Computed values

| Crystal | Case | Theory | Remark | Reactive adsorption energy from the gas (negative if exothermic) [eV] |
|---|---|---|---|---|
| SiMe3(NMe2) adsorbed on bare diamond(100), with symmetric dimers (2×1) | coverage 0.99 per nm², reacted: split into SiC4H12N (on C) and CH3 (on C), 1 Si-C bond opened | HSE06-D3//r²SCAN+rVV10 | the same calculation in r2SCAN+rVV10 missed its lab check; other products may be lower | -3.63 |
| SiHMe3 adsorbed on hydroxylated rutile SnO2(110), with 4.7 terminal OH and 4.7 bridging OH per nm² | coverage 0.78 per nm², reacted: split into SiC3H9 (on O) and OH (with O from the surface, unbound), 1 Si-H bond opened | rev-vdW-DF2//r²SCAN+rVV10 | not checked against measurements; electrons probably enter the slab's conduction band, so it's sensitive to the cell and method; depends on the slab's thickness; other products may be lower | -1.32 |
| EtSH adsorbed on hydroxylated α-Al2O3(1-102), with 4.1 terminal OH and 4.1 bridging OH per nm² | coverage 0.82 per nm², reacted: split into C2H5S (on Al) and H (on O), 1 S-H bond opened | HSE06-D3//r²SCAN+rVV10 | not checked against measurements; other products may be lower | -1.36 |
| WF₆ on β-Si₃N₄(0001) with 6.0 Cl and 6.0 NH per nm² | coverage 0.67 per nm², reacted: split into WF5Cl (with Cl from the surface, unbound) and F (on Si), 1 W-F bond opened | rev-vdW-DF2//r²SCAN+rVV10 | not checked against measurements; other products may be lower | -0.57 |
| ClF₃ on GaN(0001) where each top Ga atom carries either OH (three in four) or H₂O (one in four) | coverage 0.95 per nm², reacted: split into OFCl (with O from the surface, unbound) and 2 × F (on Ga), 2 Cl-F bonds opened | r²SCAN+rVV10 | not checked against measurements; the slab has an unscreened polarization field; the surface is metastable, as it has a lower form; other products may be lower | -2.57 |
| W(CO)₆ on unpassivated, bare Pd(111) | coverage 0.95 per nm², reacted: split into WC5O5 (on Pd) and CO (on Pd), 1 W-C bond opened | rev-vdW-DF2 | the same calculation in r2SCAN+rVV10 missed its lab check; other products may be lower | -3.55 |
| WF₆ on unpassivated, bare Nb(110) | coverage 0.81 per nm², reacted: split into WF4 (on Nb) and 2 × F (on Nb), 2 W-F bonds opened | rev-vdW-DF2 | the same calculation in r2SCAN+rVV10 missed its lab check; other products may be lower | -5.15 |
| WF₆ on AlN(101̄0) where each outermost Al holds one OH and each outermost N holds one H | coverage 1.08 per nm², reacted: WOF6 (with O from the surface, on Al) | rev-vdW-DF2//r²SCAN+rVV10 | not checked against measurements; the surface is metastable, as it has a lower form; other products may be lower | -1.16 |
| SiH2(NHtBu)2 adsorbed on bare Si0.5Ge0.5(100), with buckled dimers (p(2×2)) | coverage 0.41 per nm², reacted: split into SiC4H12N (on Ge and Si) and C4H10N (on Si), 1 Si-N bond opened | rev-vdW-DF2//r²SCAN+rVV10 | the same calculation in r2SCAN+rVV10 missed its lab check; one random arrangement of the alloy; other products may be lower | -2.30 |
| BCl3 adsorbed on bare Ge(111), with adatoms and rest atoms (2×2) | coverage 0.60 per nm², reacted: split into BCl2 (on Ge) and Cl (on Ge), 1 B-Cl bond opened | HSE06-D3//r²SCAN+rVV10 | the same calculation in r2SCAN+rVV10 missed its lab check; other products may be lower | -1.34 |
| Sn(NMe2)4 adsorbed on aminated monoclinic HfO2(001), with 3.8 bridging NH2 and 3.8 bridging OH per nm² | coverage 0.95 per nm², reacted: SnC8H25N4 (with H from the surface, on Hf and N) | RPBE-D3//r²SCAN+rVV10 | not checked against measurements; the surface is metastable, as it has a lower form; other products may be lower | -1.31 |
| SiH2(NHtBu)2 adsorbed on bare rutile TiO2(110) | coverage 0.65 per nm², reacted: its Si on 1 O, rearranged, and in the adsorbate 1 Si-H bond opened and 1 N-H bond formed | rev-vdW-DF2//r²SCAN+rVV10 | not checked against measurements; electrons probably enter the slab's conduction band, so it's sensitive to the cell and method; depends on the slab's thickness; other products may be lower | -2.47 |
| ClF₃ adsorbed on CH₃-terminated Si(111), with one CH₃ on each top Si atom | coverage 0.87 per nm², reacted: split into FCl (unbound), CH3F (with CH3 from the surface, unbound) and F (on Si), 2 Cl-F bonds opened | HSE06-D3//r²SCAN+rVV10 | not checked against measurements | -4.70 |
| Hf(NMe2)4 adsorbed on hydroxylated monoclinic ZrO2(-111), with 2.3 terminal OH, 2.3 bridging OH and 2.3 H2O per nm² | coverage 0.75 per nm², reacted: HfC8H25N4 (with H from the surface, on O and Zr) | RPBE-D3//r²SCAN+rVV10 | not checked against measurements; other products may be lower | -2.87 |
| BF₃ on unpassivated, bare Ti(0001) | coverage 0.84 per nm², reacted: split into BF2 (on Ti) and F (on Ti), 1 B-F bond opened | r²SCAN+rVV10 | this method missed its lab check; the slab's magnetism is unchecked; the slab's magnetism is probably much exaggerated; other products may be lower | -2.48 |
| SiHCl₃/hydroxylated bixbyite In₂O₃(111), bridging OH density 3.4 nm⁻² | coverage 0.56 per nm², reacted: split into SiCl3 (on O) and H (on O), 1 Si-H bond opened | rev-vdW-DF2//r²SCAN+rVV10 | not checked against measurements; electrons probably enter the slab's conduction band, so it's sensitive to the cell and method; other products may be lower | -1.79 |
| EtOH adsorbed on bare 4H-SiC(11-20) | coverage 0.93 per nm², reacted: split into C2H5O (on Si) and H (on C), 1 O-H bond opened | r²SCAN+rVV10 | this method missed its lab check; other products may be lower | -3.55 |
| EtSH adsorbed on zinc-blende ZnS(110), with one H2S for each top Zn, a third of them split into SH and H | coverage 0.82 per nm², reacted: its S on 1 Zn, H2S came loose from the slab, and in the surface 1 S-Zn bond opened | rev-vdW-DF2//r²SCAN+rVV10 | not checked against measurements; other products may be lower | -0.48 |